gaseous WF5(OEt), name: ethoxopentafluorotungsten
functional: binary-encounter-Bethe (BEB) theory on Hartree-Fock orbitals with an ωB97M-V threshold
remark: not checked against measurements; Hartree-Fock's electronic state may differ from DFT's
electron-impact ionization rate coefficient (Maxwellian electrons, kT = 2 eV): 4.2e-17 m³/s
electron-impact ionization rate coefficient (Maxwellian electrons, kT = 3 eV): 6e-16 m³/s
electron-impact ionization rate coefficient (Maxwellian electrons, kT = 5 eV): 6.7e-15 m³/s
electron-impact ionization rate coefficient (Maxwellian electrons, kT = 10 eV): 5.5e-14 m³/s

the reaction MoO2Br2* + AlH3* → AlH3Br* + MoO2Br* on Mo(110)
functional: harmonic transition-state theory on r2SCAN+rVV10//rev-vdW-DF2
remark: the same calculation in rev-vdW-DF2 missed its lab check on barriers; the path may rise further; only an estimate, as no saddle converged
log10 of the forward rate constant in s⁻¹ (200 °C, per site at unit coverages): 3.4
log10 of the forward rate constant in s⁻¹ (300 °C, per site at unit coverages): 4.9
log10 of the forward rate constant in s⁻¹ (400 °C, per site at unit coverages): 6.0

low-density non-crystalline InGaZnO4 (mass density 4.75 g/cm³), O atom (bonded to 1 Ga and 2 Zn; 2.74 Å from the defect) at an O vacancy holding one H (charge -1; as H on metal; the missing O was bonded to 1 In and 3 Zn; nearest metals Zn at 1.7 Å, In at 2.0 Å, Zn at 2.3 Å, Zn at 3.1 Å and Zn at 3.2 Å)
functional: HSE06 on r2SCAN geometries
remark: such values missed their lab check; a learned potential made the glass; it may ionize in a larger cell; metals trap two of the electrons, and in HSE06 such forms are almost never as stable as charge +1
quadrupole coupling C_Q of ¹⁷O: 5.71 MHz

Ru(CO)5 adsorption on Ru/Si-terminated CsCl-type RuSi(110)
functional: r2SCAN+rVV10//rev-vdW-DF2
remark: the same calculation in rev-vdW-DF2 missed its lab check
adsorption energy (negative if bound): -2.21 eV
formation energy (against Ru(s), CH4(g), H2O(g) and H2(g)): 9.52 eV